At the rev-vdW-DF2 level, MeCp adsorbed on Hf/N-terminated HfN(100) shows a net atoms-in-molecules (AIM) charge of the adsorbate of -0.69 e, a work function change upon adsorption at one adsorbate per 1.03 nm² of 0.10 eV and a top harmonic vibrational frequency of the adsorbed species of 3095 cm⁻¹.